Simulation summary

* CsCuSe (Cmcm), +2.4% uniaxial strain along [100], other dimensions held: DFT-HSE06 (remark: without LO-TO splitting) highest Γ-point phonon frequency 324 cm⁻¹
* ordered Ga$_{0.5}$Al$_{0.5}$P (No. 160): N12 (remark: without LO-TO splitting) highest Γ-point phonon frequency 450 cm⁻¹
* atokite (Pd$_{3}$Sn): DFT-r2SCAN (remark: without LO-TO splitting) highest Γ-point phonon frequency 198 cm⁻¹
* BaRaCaTeO6 (F-43m): r²SCAN+D3(BJ) (remark: without LO-TO splitting) highest Γ-point phonon frequency 738 cm⁻¹